Ga3As2Sb (C2221) was studied in DFT (PBEsol), where its total energy with respect to the I-4m2-ordered phase equals -7.243 meV/atom.
Within PBEsol+D3, Al$_{3}$As$_{2}$Sb (I-4m2) (atomic ordering with Imm2 symmetry) (remark: doubtful: it includes the strain energy of another functional's geometry) is found to have a total energy with respect to the I-4m2-ordered phase of -0.085 meV/atom.
Within DFT-LDA, Hg$_{3}$SeTe$_{2}$ (C222$_{1}$) (remark: doubtful: it includes the strain energy of another functional's geometry) is found to have a total energy with respect to the I-4m2-ordered phase of -2.530 meV/atom.
GeSc2Te4 (Cmme) was studied in DFT-LDA, where its total energy with respect to the I-4m2-ordered phase equals 7.568 meV/atom.
Within GFN1-xTB (tight binding), InGa$_{2}$N$_{3}$ (C222$_{1}$) is found to have a total energy with respect to the I-4m2-ordered phase of -13.55 meV/atom.
Y$_{2}$ScInN$_{4}$ (I4/mmm) was studied in r2SCAN meta-GGA, where its total energy with respect to the I-4m2-ordered phase equals 3.999 meV/atom.
Within HSE06 hybrid DFT, SnBi$_{2}$Te$_{4}$ (Cccm) (remark: doubtful: it includes the strain energy of another functional's geometry) is found to have a total energy with respect to the I-4m2-ordered phase of -5.339 meV/atom.
Within DFT-LDA, Ti$_{3}$Pt$_{3}$Ge$_{2}$Si (C222$_{1}$) (remark: doubtful: it includes the strain energy of another functional's geometry) is found to have a total energy with respect to the I-4m2-ordered phase of -1.390 meV/atom.